Crystal  Space group  Case  Theory  Result
Ti$_2$HfN$_3$  P-3m1  double counting: following, bands: r2scan, kelvin: 600, wavelength: 5000  r2SCAN+DMFT at 600 K with no U on the anions  paramagnet's gap in DMFT's optics 0.0 eV; reflectance at 5000 nm by DMFT 96 %; absorption coefficient at 5000 nm by DMFT 67.2 per μm; weight of the conductivity under 0.5 eV by DMFT, as a share of the bands' 99 %; solar absorptance of a flat surface by DMFT 24.2 %; daylight transmittance of a metal's 10 nm film by DMFT 67 %
CuTi$_5$Sb$_3$  P6$_3$/mcm  double counting: fixed, kelvin: 600, wavelength: 633  r2SCAN+DMFT at 600 K with no U on the anions and a fixed double counting  paramagnet's gap in DMFT's optics 0.0 eV; reflectance at 633 nm by DMFT 49 %; absorption coefficient at 633 nm by DMFT 54.6 per μm; weight of the conductivity under 0.5 eV by DMFT, as a share of the bands' 97 %; solar absorptance of a metal's flat surface by DMFT 48 %; daylight transmittance of a metal's 10 nm film by DMFT 32 %
GaCoFe$_2$  F-43m  double counting: fixed, bands: r2scan, kelvin: 600, wavelength: 5000  r2SCAN+DMFT at 600 K with a fixed double counting  paramagnet's gap in DMFT's optics 0.0 eV; reflectance at 5000 nm by DMFT 78 %; absorption coefficient at 5000 nm by DMFT 20.0 per μm; weight of the conductivity under 0.5 eV by DMFT, as a share of the bands' 80 %; solar absorptance of a flat surface by DMFT 38.4 %; daylight transmittance of a metal's 10 nm film by DMFT 24 %
calcite-type FeBO$_3$  R-3c  j: 0.5, double counting: following, bands: pbesol, kelvin: 600, wavelength: 633  PBEsol+DMFT at 600 K with J = 0.5 eV and no U on the anions  paramagnet's gap in DMFT's optics 0.3 eV; reflectance at 633 nm by DMFT 23 %; absorption coefficient at 633 nm by DMFT 17.5 per μm; photon energy at which an insulator's absorption reaches 5 per μm by DMFT 0.9 eV; solar absorptance of an insulator's 200 nm film by DMFT 86 %